First-principles data

* reaction 2 Ni(tmeda)Cl2(g) + SiH4(g) → Ni2Si(s) + 2 tmeda(g) + 4 HCl(g), tmeda: tetramethylethylenediamine: ωB97M(2) with measured sublimation enthalpies and rev-vdW-DF2's formation energy of the solid (remark: the same calculation in ωB97M-V missed its lab check) reaction enthalpy at 298 K 1.09 eV
* reaction Ru(C2H5)Cp(CO)2(g) + 5/2 N2H4(g) → Ru(s) + C2H4(g) + 5 HCN(g) + 2 CO(g) + 11/2 H2(g): ωB97M(2) with measured sublimation enthalpies (remark: the same calculation in ωB97M-V missed its lab check) reaction enthalpy at 298 K 5.47 eV
* reaction Ir(CH2CHCH2)(CO)3(g) + 1/2 H2(g) → Ir(s) + CH3CHCH2(g) + 3 CO(g): ωB97M-V with measured sublimation enthalpies (remark: this method missed its lab check) reaction enthalpy at 298 K 0.50 eV
* the reaction 5/2 [AlCl3]2(g) + TiF4(g) + 7/2 H2(g) → TiAl(s) + 4 AlCl2F(g) + 7 HCl(g): ωB97M-V with measured sublimation enthalpies and rev-vdW-DF2's formation energy of the solid (remark: this method missed its lab check) reaction enthalpy at 298 K 9.59 eV
* reaction 2 MoOCl3(g) + Si2H6(g) → Mo(s) + MoO2Cl2(g) + 2 SiCl2(g) + 3 H2(g): CCSD(T) with measured sublimation enthalpies reaction enthalpy at 298 K -0.94 eV
* the reaction Rh(CH2CHCHCH2)Cp(g) + 5/6 chd(g) → Rh(s) + 3/2 C6H6(g) + CpH(g) + 4/3 H2(g), chd: 1,3-cyclohexadiene: ωB97M-V with measured sublimation enthalpies (remark: this method missed its lab check) reaction enthalpy at 298 K -1.29 eV
* reaction of gaseous TiCl4 with 4 SiH2I2(g) to give solid TiSi2, 2 SiI2(g), 4 HCl(g) and 4 HI(g): CCSD(T) with measured sublimation enthalpies and rev-vdW-DF2's formation energy of the solid reaction enthalpy at 298 K 7.41 eV
* reaction Ni(EtCp)2(g) + Al(C2H5)3(g) → NiAl(s) + 2 cyclo[C(CHCH3)CHCHCHCH](g) + 3 C2H4(g) + 5/2 H2(g): ωB97M(2) with measured sublimation enthalpies and rev-vdW-DF2's formation energy of the solid (remark: the same calculation in ωB97M-V missed its lab check) reaction enthalpy at 298 K 3.69 eV
* reaction W(C6H6)2(g) + 5 SiH2I2(g) → WSi2(s) + 3 SiI2(g) + 6 C2H2(g) + 3 H2(g) + 4 HI(g): ωB97M(2) with measured sublimation enthalpies and rev-vdW-DF2's formation energy of the solid (remark: the same calculation in ωB97M-V missed its lab check) reaction enthalpy at 298 K 16.82 eV
* the reaction 3 Mo(C6H6)2(g) + SiH3CH3(g) → Mo3Si(s) + 37/6 C6H6(g) + 5/2 H2(g): CCSD(T) with measured sublimation enthalpies and rev-vdW-DF2's formation energy of the solid reaction enthalpy at 298 K -5.70 eV
* reaction 6 AlH3(N(CH3)3)(g) + 1/2 [ScI3]2(g) → Al3Sc(s) + 3 AlI(g) + 6 N(CH3)3(g) + 9 H2(g): ωB97M(2) with measured sublimation enthalpies and rev-vdW-DF2's formation energy of the solid (remark: the same calculation in ωB97M-V missed its lab check) reaction enthalpy at 298 K 5.48 eV
* reaction Ru(acac)2(CO)2(g) + 4 Al(CH3)2Cl(g) + H2(g) → RuAl2(s) + 2 Al(CH3)Cl2(g) + 2 CH3CCC(CH3)O(g) + 2 CO(g) + 6 CH3(g) + 2 H2O(g), acac: acetylacetonate: ωB97M(2) with measured sublimation enthalpies and rev-vdW-DF2's formation energy of the solid (remark: the same calculation in ωB97M-V missed its lab check) reaction enthalpy at 298 K 14.00 eV